a free-standing (101) slab of tetragonal (P42/nmc) ZrO$_{2}$ with 6 cation layers (bare, 1 La_Zr + 1 F_O per 45 Å² cell in the top cation layer, hkl on a = 3.6, b = 3.6, c = 5.2 Å) was studied in r²SCAN+rVV10 (remark: not checked against measurements), where its mean effective co-ordination number of lanthanum equals 6.9, its average La bond length equals 2.466 Å, its mean Bader charge q$_{B}$ of lanthanum equals 2.20 e, its mean cation CN of F equals 2, its average F bond length equals 2.250 Å and its mean Bader charge q$_{B}$ of fluorine equals -0.81 e.
Within r²SCAN+rVV10, a free-standing (0001) film of 7 cation layers cut from wurtzite (P63mc) AlN (2×2 cell, with 3 × (OH⁻ added on the positive face and H⁺ added on the negative face), doped with 1 La for Al per 33 Å² cell, dopants in the outermost cation layer at the polarization's positive face) (remark: not checked against measurements; includes a lasting rearrangement of the host) is found to have a mean effective co-ordination number of lanthanum of 5.3, an average La bond length of 2.478 Å, a mean Bader charge q$_{B}$ of lanthanum of 2.14 e and an average bond vector change in regions remote from the dopants of 0.00 Å.